Calculated properties

At the r2SCAN level, an O atom (bonded to 2 Ga and 1 Zn; 2.75 Å from the defect) at an O vacancy holding two H (charge +2; as one H on metal and a hydroxyl; the missing O was bonded to 1 In, 1 Ga and 2 Zn; nearest metals Ga at 1.9 Å, Zn at 2.1 Å, Zn at 2.5 Å, In at 2.6 Å and Ga at 3.5 Å) in amorphous InGaZnO4 (cooled at 3 K/ps) (remark: such values missed their lab check; a learned potential made the glass; includes a lasting rearrangement of the glass) shows a ¹⁷O quadrupole coupling C_Q (eQV_zz/h) of 4.24 MHz and a quadrupolar asymmetry of 0.75.
At the ωB97X-D3(BJ) level, gaseous Ti(MeCp)F3⁻ (doublet, anion of: trifluoro(methylcyclopentadienyl)titanium) shows a minimum Hirshfeld spin population on any F atom of 0.01 and a highest Hirshfeld spin population among the fluorine atoms of 0.04.
At the HSE06 level, Be on Si's site in diamond cubic Si (space group Fd-3m) (net spin 0 μB at charge 0 and 1 μB at charge -1) (remark: the spin is unsure; depends on the cell's size) shows an offset ΔQ of the potential energy curve minima for charge states 0 and -1 of 1.12 amu^½ Å and a largest shift in atomic position between the relaxed 0 and -1 charge states of 0.09 Å.
According to rev-vdW-DF2, H2 on C2H5/Ru(10-15) at a precoverage of 5.9 C2H5/nm² (in-plane cell area 1.35 nm²) (remark: this method missed its lab check on clean surfaces; the layer rearranges into a lower form than its reference; it may split as it lands; the search may have missed a lower arrangement of the layer) has an adsorption energy E_ads (negative = bound) of -0.30 eV and a change in adsorption energy relative to the clean surface (positive = weaker binding) of 0.31 eV.
At the B3LYP-D4/C-PCM level, the second transition state in the aqueous oxidation of the Si-H bond of SiHF2-H by peracetic acid (3 further explicit waters, etchant at 1 mol/L, multistep oxidation; at this point: H-O forms, Si-H breaks, O-O breaks and H transfer) shows a length of the Si–H bond to the leaving group of 1.577 Å and an imaginary-mode frequency νi (magnitude) of 584 cm-1.
At the transition-state theory on rev-vdW-DF2//r2SCAN+rVV10 level, the reaction N-H* + Si2H6 → N-SiH3* + SiH4 on amorphous Si3N4, surface groups: 4.3 NH2/nm² + 4.3 NH/nm² (cell footprint 1.16 nm², gas pressure set to 10 Pa) (remark: this method missed its lab check on sticking probabilities; a lower path may exist; its edge-sharing tetrahedra may be unusually reactive; one patch of a glass that a learned potential made; the slab has a lower form; with estimated vibrations) shows a lg(r_net / s⁻¹) per site, competing pathways excluded, T = 150 °C of -9.6, a lg(r_net / s⁻¹) per site, competing pathways excluded, T = 250 °C of -7.6, a lg(r_net / s⁻¹) per site, competing pathways excluded, T = 350 °C of -6.2 and a lg(r_net / s⁻¹) per site, competing pathways excluded, T = 450 °C of -5.2.
At the r2SCAN-D4/SMD//B3LYP-D4 with no outer waters level, the aqueous equilibrium [Zr(OH)2(H2O)6]²⁺ + C2H5NO2 ⇌ [Zr(C2H5NO2)(OH)2(H2O)4]²⁺ + 2 H2O (ligand, in any protonation state: glycinate) (remark: not checked against measurements, and ωB97M-V/SMD's mean absolute error on binding constants is 8.1 log units) shows a decimal logarithm of the equilibrium constant K at 25 °C of 6.6.
According to CCSD(T)//PBE0-D3(BJ), the gas-phase reaction Sn(vinyl)4 → SnH(vinyl)3 + C2H2 (remark: not checked against measurements) has a single-step barrier height in enthalpy at 298 K of 337.4 kJ/mol.